First-principles data

* HfK2PoO6 (Fm-3m): DFT-r2SCAN G_VRH 105.2 GPa, Hill-averaged Young's modulus 256.9 GPa, elastic stiffness coefficient c11 351.8 GPa, elastic stiffness coefficient c12 54.48 GPa, elastic stiffness coefficient c44 83.20 GPa
* FeRuLaSi2 (I-4m2): DFT-PBEsol calculated band gap 0.00 eV
* Bi2S2Se (R-3m): rev-vdW-DF2 elastic stiffness coefficient c13 20.51 GPa, elastic stiffness coefficient c33 36.40 GPa, elastic stiffness coefficient c44 22.57 GPa, Hill-averaged Poisson ratio 0.241
* Cr2InLuO8 (P-3m1): SevenNet-l3i5 (machine-learned potential) (remark: without LO-TO splitting) ω_max(Γ) 1016 1/cm
* Pt2GeSi (P4/nmm): DFT-PBEsol formation enthalpy -0.56 eV/atom
* CoCr3 (Pm-3n): MS-PBEl formation enthalpy 0.19 eV/atom
* InCoCa (Pnma), under 1.5 GPa pressure: DFT-r2SCAN cell length a 7.152 Å, cell parameter along the b axis 4.259 Å, c-axis lattice parameter 7.961 Å, mass per unit volume 5.858 g/cm^3, average nearest-neighbor distance ⟨dNN⟩ 2.759 Å, minimum first-shell distance around Ca 2.991 Å
* In3TiC3 (P63/mmc): PET-OMat-S (machine-learned potential) G_VRH 29.39 GPa, Hill-averaged Young's modulus 80.03 GPa, elastic stiffness coefficient c11 189.1 GPa, elastic stiffness coefficient c12 123.4 GPa, elastic stiffness coefficient c13 57.08 GPa, elastic stiffness coefficient c33 99.03 GPa